Simulation summary

When BaTaNbO6 [Pmc21, orthorhombic] is calculated with PBEsol, the energy of formation is -3.00 eV/atom.